Calculated properties

## a-InGaZnO<sub>4</sub> obtained at a quenching rate of 3 K ps⁻¹, In atom (neighbours O at 2.07, 2.10, 2.15, 2.19, 2.32 and 2.39 Å; nearest metal In at 3.20 Å; 3.29 Å from the defect) at interstitial H (charge 0; as H on metal; nearest metals Zn at 1.7 Å, Zn at 1.7 Å, Ga at 2.8 Å, In at 3.1 Å and In at 3.2 Å)
HSE06 on r²SCAN geometries results
remark: a learned potential made the glass; the structure isn't a minimum in HSE06; this method's Ga and In couplings were 30 to 70% too small in two measured radicals; the isotropic part lacks core polarization; this form is never the stable one in HSE06
¹¹⁵In isotropic hyperfine coupling constant: -37.5 MHz
¹¹⁵In hyperfine coupling tensor principal component (smallest in magnitude): -36.1 MHz
¹¹⁵In hyperfine coupling tensor principal component (intermediate in magnitude): -37.3 MHz
principal hyperfine parameter A<sub>ii</sub> of ¹¹⁵In (largest in magnitude): -39.0 MHz

## amorphous In-Ga oxide (In:Ga = 1:2), In atom (neighbours O at 2.07, 2.09, 2.10 and 2.14 Å; H at 1.93 Å; nearest metal Ga at 3.22 Å; 1.93 Å from the defect) at an O vacancy holding one H (charge 0; as H on metal; the missing O was bonded to 2 In and 1 Ga; nearest metals In at 1.8 Å, Ga at 1.9 Å, In at 2.4 Å, Ga at 3.2 Å and Ga at 3.3 Å)
LAK on r²SCAN geometries results
remark: not checked against measurements; a learned potential made the glass; it may ionize in a larger cell; the isotropic part lacks core polarization; this form is never the stable one in HSE06
¹¹⁵In isotropic hyperfine coupling constant: 974 MHz
¹¹⁵In hyperfine coupling tensor principal component (smallest in magnitude): 937 MHz
¹¹⁵In hyperfine coupling tensor principal component (intermediate in magnitude): 940 MHz
principal hyperfine parameter A<sub>ii</sub> of ¹¹⁵In (largest in magnitude): 1046 MHz

## a-InGaZnO (In:Ga:Zn = 2:3:1), In atom (neighbours O at 2.11, 2.11, 2.12, 2.19 and 2.25 Å; nearest metal In at 3.14 Å; 2.17 Å from the defect) at an O vacancy (charge +1; the missing O was bonded to 3 In; nearest metals In at 1.7 Å, In at 2.2 Å, In at 2.3 Å, Ga at 3.1 Å and Zn at 3.4 Å)
LAK on r²SCAN geometries results
remark: not checked against measurements; a learned potential made the glass; the isotropic part lacks core polarization; this form is never the stable one in HSE06
¹¹⁵In isotropic hyperfine coupling constant: 282 MHz
¹¹⁵In hyperfine coupling tensor principal component (smallest in magnitude): 264 MHz
¹¹⁵In hyperfine coupling tensor principal component (intermediate in magnitude): 267 MHz
principal hyperfine parameter A<sub>ii</sub> of ¹¹⁵In (largest in magnitude): 315 MHz

## amorphous In-Ga mixed oxide with a molar In-to-Ga ratio of 1:1, In atom (neighbours O at 2.07, 2.13, 2.13 and 2.18 Å; nearest metal Ga at 2.95 Å; 1.92 Å from the defect) at an O vacancy (charge +1; the missing O was bonded to 2 In and 1 Ga; nearest metals Ga at 1.7 Å, In at 1.9 Å, In at 2.7 Å, Ga at 3.1 Å and Ga at 3.2 Å)
r2SCAN results
remark: not checked against measurements; a learned potential made the glass; this method's Ga and In couplings were 30 to 70% too small in two measured radicals; the isotropic part lacks core polarization; this form is never the stable one in HSE06
¹¹⁵In isotropic hyperfine coupling constant: 1308 MHz
¹¹⁵In hyperfine coupling tensor principal component (smallest in magnitude): 1251 MHz
¹¹⁵In hyperfine coupling tensor principal component (intermediate in magnitude): 1254 MHz
principal hyperfine parameter A<sub>ii</sub> of ¹¹⁵In (largest in magnitude): 1418 MHz

## amorphous In-Ga oxide (In:Ga = 2:1), In atom (neighbours O at 2.13, 2.14, 2.16, 2.19 and 2.23 Å; nearest metal Ga at 3.02 Å; 4.88 Å from the defect) at an O vacancy holding one H (charge 0; as H on metal; the missing O was bonded to 2 In and 2 Ga; nearest metals Ga at 1.9 Å, Ga at 2.1 Å, In at 2.2 Å, In at 2.6 Å and Ga at 3.4 Å)
LAK on r²SCAN geometries results
remark: not checked against measurements; a learned potential made the glass; it may ionize in a larger cell; the isotropic part lacks core polarization; this form is never the stable one in HSE06
¹¹⁵In isotropic hyperfine coupling constant: 139 MHz
¹¹⁵In hyperfine coupling tensor principal component (smallest in magnitude): 136 MHz
¹¹⁵In hyperfine coupling tensor principal component (intermediate in magnitude): 136 MHz
principal hyperfine parameter A<sub>ii</sub> of ¹¹⁵In (largest in magnitude): 145 MHz

## a-InGaZnO (In:Ga:Zn = 1:3:2), In atom (neighbours O at 2.04, 2.08, 2.08 and 2.14 Å; H at 2.17 Å; nearest metal Ga at 3.10 Å; 2.17 Å from the defect) at interstitial H (charge 0; as H on metal; nearest metals Zn at 1.6 Å, In at 2.2 Å, Ga at 2.5 Å, Ga at 3.1 Å and Ga at 3.2 Å)
LAK on r²SCAN geometries results
remark: a learned potential made the glass; the structure isn't a minimum in HSE06; the isotropic part lacks core polarization; this form is never the stable one in HSE06
¹¹⁵In isotropic hyperfine coupling constant: -50.8 MHz
¹¹⁵In hyperfine coupling tensor principal component (smallest in magnitude): -49.2 MHz
¹¹⁵In hyperfine coupling tensor principal component (intermediate in magnitude): -51.2 MHz
principal hyperfine parameter A<sub>ii</sub> of ¹¹⁵In (largest in magnitude): -52.0 MHz

## a-InGaZnO (In:Ga:Zn = 1:2:1), In atom (neighbours O at 2.07, 2.08, 2.36, 2.39 and 2.39 Å; nearest metal Ga at 3.05 Å; 2.01 Å from the defect) at an O vacancy (charge +1; the missing O was bonded to 1 In and 2 Ga; nearest metals Ga at 1.7 Å, In at 2.0 Å, Ga at 2.4 Å, Zn at 2.7 Å and Ga at 3.6 Å)
LAK on r²SCAN geometries results
remark: not checked against measurements; a learned potential made the glass; the isotropic part lacks core polarization; this form is never the stable one in HSE06
¹¹⁵In isotropic hyperfine coupling constant: 1097 MHz
¹¹⁵In hyperfine coupling tensor principal component (smallest in magnitude): 1045 MHz
¹¹⁵In hyperfine coupling tensor principal component (intermediate in magnitude): 1049 MHz
principal hyperfine parameter A<sub>ii</sub> of ¹¹⁵In (largest in magnitude): 1198 MHz

## a-InGaZnO (In:Ga:Zn = 4:2:3), In atom (neighbours O at 2.06, 2.16, 2.20, 2.22 and 2.34 Å; nearest metal Ga at 2.97 Å; 2.31 Å from the defect) at an O vacancy (charge +1; the missing O was bonded to 2 In and 2 Zn; nearest metals In at 1.9 Å, Zn at 2.2 Å, In at 2.3 Å, Zn at 2.6 Å and In at 3.4 Å)
r2SCAN results
remark: not checked against measurements; a learned potential made the glass; this method's Ga and In couplings were 30 to 70% too small in two measured radicals; the isotropic part lacks core polarization; this form is never the stable one in HSE06
¹¹⁵In isotropic hyperfine coupling constant: 1133 MHz
¹¹⁵In hyperfine coupling tensor principal component (smallest in magnitude): 1088 MHz
¹¹⁵In hyperfine coupling tensor principal component (intermediate in magnitude): 1089 MHz
principal hyperfine parameter A<sub>ii</sub> of ¹¹⁵In (largest in magnitude): 1222 MHz

## amorphous In-Ga-Zn oxide (In:Ga:Zn = 3:1:1), In atom (neighbours O at 2.12, 2.12, 2.13, 2.19 and 2.27 Å; nearest metal In at 3.10 Å; 4.94 Å from the defect) at an O vacancy (charge +1; the missing O was bonded to 2 In, 1 Ga and 1 Zn; nearest metals Ga at 1.9 Å, In at 2.4 Å, In at 2.5 Å, Zn at 2.5 Å and In at 3.6 Å)
LAK on r²SCAN geometries results
remark: not checked against measurements; a learned potential made the glass; it may ionize in a larger cell; the isotropic part lacks core polarization; this form is never the stable one in HSE06
¹¹⁵In isotropic hyperfine coupling constant: 234 MHz
¹¹⁵In hyperfine coupling tensor principal component (smallest in magnitude): 231 MHz
¹¹⁵In hyperfine coupling tensor principal component (intermediate in magnitude): 231 MHz
principal hyperfine parameter A<sub>ii</sub> of ¹¹⁵In (largest in magnitude): 239 MHz

## amorphous In-Ga-Zn oxide (In:Ga:Zn = 2:1:3), In atom (neighbours O at 2.03, 2.10, 2.30 and 2.44 Å; nearest metal In at 2.99 Å; 1.72 Å from the defect) with the most spin in its sphere at an O vacancy holding one H (charge 0; as H on metal; the missing O was bonded to 2 In, 1 Ga and 1 Zn; nearest metals In at 1.7 Å, In at 1.8 Å, Ga at 2.5 Å, Zn at 2.6 Å and Zn at 3.2 Å)
r2SCAN results
remark: not checked against measurements; a learned potential made the glass; this method's Ga and In couplings were 30 to 70% too small in two measured radicals; the isotropic part lacks core polarization; this form is never the stable one in HSE06
¹¹⁵In isotropic hyperfine coupling constant: 2145 MHz
¹¹⁵In hyperfine coupling tensor principal component (smallest in magnitude): 2049 MHz
¹¹⁵In hyperfine coupling tensor principal component (intermediate in magnitude): 2056 MHz
principal hyperfine parameter A<sub>ii</sub> of ¹¹⁵In (largest in magnitude): 2329 MHz

## amorphous In-Ga-Zn oxide (In:Ga:Zn = 4:1:1), In atom (neighbours O at 2.07, 2.16, 2.18, 2.23 and 2.27 Å; nearest metal In at 3.19 Å; 2.17 Å from the defect) at an O vacancy (charge +1; the missing O was bonded to 4 In; nearest metals In at 2.2 Å, In at 2.2 Å, In at 2.3 Å, In at 2.7 Å and In at 3.8 Å)
r2SCAN results
remark: not checked against measurements; a learned potential made the glass; it may ionize in a larger cell; this method's Ga and In couplings were 30 to 70% too small in two measured radicals; the isotropic part lacks core polarization; this form is never the stable one in HSE06
¹¹⁵In isotropic hyperfine coupling constant: 757 MHz
¹¹⁵In hyperfine coupling tensor principal component (smallest in magnitude): 739 MHz
¹¹⁵In hyperfine coupling tensor principal component (intermediate in magnitude): 740 MHz
principal hyperfine parameter A<sub>ii</sub> of ¹¹⁵In (largest in magnitude): 792 MHz

## amorphous In-Zn mixed oxide with a molar In-to-Zn ratio of 5:1, In atom (neighbours O at 2.09, 2.13, 2.14, 2.20, 2.26 and 2.47 Å; nearest metal In at 3.01 Å; 3.71 Å from the defect) at interstitial H (charge 0; as H on metal; nearest metals In at 2.0 Å, In at 2.1 Å, Zn at 3.1 Å, In at 3.2 Å and In at 3.5 Å)
r2SCAN results
remark: a learned potential made the glass; the structure isn't a minimum in HSE06; this method's Ga and In couplings were 30 to 70% too small in two measured radicals; the isotropic part lacks core polarization; this form is never the stable one in HSE06
¹¹⁵In isotropic hyperfine coupling constant: -82.3 MHz
¹¹⁵In hyperfine coupling tensor principal component (smallest in magnitude): -80.2 MHz
¹¹⁵In hyperfine coupling tensor principal component (intermediate in magnitude): -82.8 MHz
principal hyperfine parameter A<sub>ii</sub> of ¹¹⁵In (largest in magnitude): -83.9 MHz

## amorphous In-Ga-Zn oxide (In:Ga:Zn = 5:1:6), In atom (neighbours O at 2.11, 2.14, 2.16, 2.20, 2.26 and 2.28 Å; nearest metal Zn at 2.90 Å; 5.02 Å from the defect) at an O vacancy (charge +1; the missing O was bonded to 1 In, 1 Ga and 1 Zn; nearest metals Zn at 1.7 Å, Ga at 1.9 Å, In at 2.7 Å, Zn at 3.3 Å and Zn at 3.3 Å)
r2SCAN results
remark: not checked against measurements; a learned potential made the glass; it may ionize in a larger cell; this method's Ga and In couplings were 30 to 70% too small in two measured radicals; the isotropic part lacks core polarization; this form is never the stable one in HSE06
¹¹⁵In isotropic hyperfine coupling constant: 91.9 MHz
¹¹⁵In hyperfine coupling tensor principal component (smallest in magnitude): 87.8 MHz
¹¹⁵In hyperfine coupling tensor principal component (intermediate in magnitude): 88.2 MHz
principal hyperfine parameter A<sub>ii</sub> of ¹¹⁵In (largest in magnitude): 99.7 MHz

## amorphous In-Ga-Zn oxide (In:Ga:Zn = 1:1:2), In atom (neighbours O at 2.09, 2.11, 2.16, 2.20 and 2.21 Å; nearest metal In at 3.03 Å; 6.34 Å from the defect) at an O vacancy holding one H (charge 0; as H on metal; the missing O was bonded to 2 Ga and 1 Zn; nearest metals In at 1.9 Å, Zn at 2.2 Å, Ga at 2.7 Å, In at 3.0 Å and Ga at 3.1 Å)
HSE06 on r²SCAN geometries results
remark: not checked against measurements; a learned potential made the glass; it may ionize in a larger cell; this method's Ga and In couplings were 30 to 70% too small in two measured radicals; the isotropic part lacks core polarization; this form is never the stable one in HSE06
¹¹⁵In isotropic hyperfine coupling constant: 36.7 MHz
¹¹⁵In hyperfine coupling tensor principal component (smallest in magnitude): 36.3 MHz
¹¹⁵In hyperfine coupling tensor principal component (intermediate in magnitude): 36.3 MHz
principal hyperfine parameter A<sub>ii</sub> of ¹¹⁵In (largest in magnitude): 37.5 MHz

## a-InGaZnO (In:Ga:Zn = 2:1:2), In atom (neighbours O at 2.14, 2.15, 2.27 and 2.30 Å; nearest metal Zn at 3.29 Å; 2.18 Å from the defect) with the most spin in its sphere at an O vacancy (charge +1; the missing O was bonded to 1 In and 3 Zn; nearest metals In at 2.2 Å, Zn at 2.2 Å, Zn at 2.3 Å, Zn at 2.5 Å and Zn at 3.7 Å)
LAK on r²SCAN geometries results
remark: not checked against measurements; a learned potential made the glass; it may ionize in a larger cell; the isotropic part lacks core polarization; this form is never the stable one in HSE06
¹¹⁵In isotropic hyperfine coupling constant: 4797 MHz
¹¹⁵In hyperfine coupling tensor principal component (smallest in magnitude): 4720 MHz
¹¹⁵In hyperfine coupling tensor principal component (intermediate in magnitude): 4726 MHz
principal hyperfine parameter A<sub>ii</sub> of ¹¹⁵In (largest in magnitude): 4945 MHz

## amorphous In-Ga mixed oxide with a molar In-to-Ga ratio of 1:5, In atom (neighbours O at 2.06, 2.08, 2.10 and 2.27 Å; nearest metal Ga at 3.02 Å; 1.94 Å from the defect) at an O vacancy (charge +1; the missing O was bonded to 1 In and 2 Ga; nearest metals Ga at 1.7 Å, In at 1.9 Å, Ga at 2.3 Å, Ga at 3.2 Å and Ga at 3.4 Å)
r2SCAN results
remark: not checked against measurements; a learned potential made the glass; this method's Ga and In couplings were 30 to 70% too small in two measured radicals; the isotropic part lacks core polarization; this form is never the stable one in HSE06
¹¹⁵In isotropic hyperfine coupling constant: 1167 MHz
¹¹⁵In hyperfine coupling tensor principal component (smallest in magnitude): 1114 MHz
¹¹⁵In hyperfine coupling tensor principal component (intermediate in magnitude): 1126 MHz
principal hyperfine parameter A<sub>ii</sub> of ¹¹⁵In (largest in magnitude): 1260 MHz

## amorphous In-Zn oxide (In:Zn = 1:2), In atom (neighbours O at 2.04, 2.05, 2.15 and 2.15 Å; nearest metal In at 2.86 Å; 4.06 Å from the defect) at an O vacancy (charge +1; the missing O was bonded to 2 In and 2 Zn; nearest metals Zn at 2.1 Å, Zn at 2.2 Å, In at 2.3 Å, In at 2.6 Å and Zn at 3.3 Å)
r2SCAN results
remark: not checked against measurements; a learned potential made the glass; it may ionize in a larger cell; this method's Ga and In couplings were 30 to 70% too small in two measured radicals; the isotropic part lacks core polarization; this form is never the stable one in HSE06
¹¹⁵In isotropic hyperfine coupling constant: 1216 MHz
¹¹⁵In hyperfine coupling tensor principal component (smallest in magnitude): 1172 MHz
¹¹⁵In hyperfine coupling tensor principal component (intermediate in magnitude): 1182 MHz
principal hyperfine parameter A<sub>ii</sub> of ¹¹⁵In (largest in magnitude): 1294 MHz

## a-InGaZnO (In:Ga:Zn = 1:4:1), In atom (neighbours O at 2.11, 2.12 and 2.16 Å; nearest metal Ga at 3.35 Å; 1.6 Å from the defect) with the most spin in its sphere at an O vacancy (charge +1; the missing O was bonded to 1 In and 2 Ga; nearest metals In at 1.6 Å, Ga at 2.6 Å, Ga at 3.1 Å, Zn at 3.3 Å and Ga at 3.4 Å)
LAK on r²SCAN geometries results
remark: not checked against measurements; a learned potential made the glass; the isotropic part lacks core polarization; this form is never the stable one in HSE06
¹¹⁵In isotropic hyperfine coupling constant: 6956 MHz
¹¹⁵In hyperfine coupling tensor principal component (smallest in magnitude): 6858 MHz
¹¹⁵In hyperfine coupling tensor principal component (intermediate in magnitude): 6860 MHz
principal hyperfine parameter A<sub>ii</sub> of ¹¹⁵In (largest in magnitude): 7148 MHz

## amorphous In-Zn mixed oxide with a molar In-to-Zn ratio of 1:1, In atom (neighbours O at 2.10, 2.11, 2.12, 2.13 and 2.16 Å; H at 2.09 Å; nearest metal Zn at 3.10 Å; 2.09 Å from the defect) at interstitial H (charge 0; as H on metal; nearest metals Zn at 1.7 Å, In at 2.1 Å, Zn at 2.4 Å, Zn at 2.9 Å and In at 3.0 Å)
r2SCAN results
remark: a learned potential made the glass; the structure isn't a minimum in HSE06; this method's Ga and In couplings were 30 to 70% too small in two measured radicals; the isotropic part lacks core polarization; this form is never the stable one in HSE06
¹¹⁵In isotropic hyperfine coupling constant: -206 MHz
¹¹⁵In hyperfine coupling tensor principal component (smallest in magnitude): -182 MHz
¹¹⁵In hyperfine coupling tensor principal component (intermediate in magnitude): -216 MHz
principal hyperfine parameter A<sub>ii</sub> of ¹¹⁵In (largest in magnitude): -219 MHz

## a-InGaZnO (In:Ga:Zn = 1:3:6), In atom (neighbours O at 2.17, 2.17, 2.18, 2.19, 2.25 and 2.25 Å; nearest metal Zn at 2.98 Å; 4.71 Å from the defect) at an O vacancy (charge +1; the missing O was bonded to 4 Zn; nearest metals Zn at 1.9 Å, Zn at 2.0 Å, Zn at 2.3 Å, Zn at 2.5 Å and Zn at 2.6 Å)
r2SCAN results
remark: not checked against measurements; a learned potential made the glass; it may ionize in a larger cell; this method's Ga and In couplings were 30 to 70% too small in two measured radicals; the isotropic part lacks core polarization; this form is never the stable one in HSE06
¹¹⁵In isotropic hyperfine coupling constant: 130 MHz
¹¹⁵In hyperfine coupling tensor principal component (smallest in magnitude): 129 MHz
¹¹⁵In hyperfine coupling tensor principal component (intermediate in magnitude): 129 MHz
principal hyperfine parameter A<sub>ii</sub> of ¹¹⁵In (largest in magnitude): 131 MHz

## amorphous In-Zn oxide (In:Zn = 2:1), In atom (neighbours O at 2.10, 2.11, 2.21, 2.25 and 2.35 Å; nearest metal Zn at 3.09 Å; 2.03 Å from the defect) at an O vacancy holding one H (charge 0; as H on metal; the missing O was bonded to 3 In; nearest metals In at 2.0 Å, In at 2.0 Å, In at 2.7 Å, In at 3.4 Å and In at 3.5 Å)
HSE06 on r²SCAN geometries results
remark: not checked against measurements; a learned potential made the glass; it may ionize in a larger cell; this method's Ga and In couplings were 30 to 70% too small in two measured radicals; the isotropic part lacks core polarization; this form is never the stable one in HSE06
¹¹⁵In isotropic hyperfine coupling constant: 750 MHz
¹¹⁵In hyperfine coupling tensor principal component (smallest in magnitude): 719 MHz
¹¹⁵In hyperfine coupling tensor principal component (intermediate in magnitude): 722 MHz
principal hyperfine parameter A<sub>ii</sub> of ¹¹⁵In (largest in magnitude): 809 MHz

## amorphous In-Ga oxide (In:Ga = 3:1), In atom (neighbours O at 2.02, 2.10, 2.20, 2.21 and 2.26 Å; nearest metal Ga at 3.16 Å; 2.41 Å from the defect) at an O vacancy (charge +1; the missing O was bonded to 3 In and 1 Ga; nearest metals Ga at 1.9 Å, In at 2.1 Å, In at 2.4 Å, In at 2.5 Å and In at 3.7 Å)
HSE06 on r²SCAN geometries results
remark: not checked against measurements; a learned potential made the glass; this method's Ga and In couplings were 30 to 70% too small in two measured radicals; the isotropic part lacks core polarization; this form is never the stable one in HSE06
¹¹⁵In isotropic hyperfine coupling constant: 79.3 MHz
¹¹⁵In hyperfine coupling tensor principal component (smallest in magnitude): 74.2 MHz
¹¹⁵In hyperfine coupling tensor principal component (intermediate in magnitude): 75.9 MHz
principal hyperfine parameter A<sub>ii</sub> of ¹¹⁵In (largest in magnitude): 87.8 MHz